According to DFT-r2SCAN, Fe4Mn in R-3m, No. 166 (under 4.5 GPa) has a total magnetic moment per atom of 2.54 Bohr magnetons per atom.

According to DFT-r2SCAN, LiMnOS in R3m, No. 160 (under 8 GPa) has a total magnetic moment per atom of 0.84 Bohr magnetons per atom.

According to PBE+D3(BJ), BiVS4 in P-6m2, No. 187 (ferromagnetic (10-10) planes stacked antiferromagnetically) has a total magnetic moment per atom of 0.00 Bohr magnetons per atom.

According to DFT-PBE, half-Heusler NiZnSb (in the NiMnSb lattice) has a total magnetic moment per atom of 0.00 Bohr magnetons per atom.

According to LDA (VWN), CoFe2Ni in P4/mmm, No. 123 (in the CoPd2Ni lattice) has a total magnetic moment per atom of 1.95 Bohr magnetons per atom.

At the HSEsol level, GdScO3 in Pnma (+3% biaxial strain in the (001) plane) shows a total magnetic moment per atom of 1.40 Bohr magnetons per atom.

According to DFT (LDA), Mn2P2S3Se3 in Cm has a total magnetic moment per atom of 0.00 Bohr magnetons per atom.

At the HSEsol level, a nanosheet of TiVS4 (remark: doubtful) shows a total magnetic moment per atom of 0.19 Bohr magnetons per atom.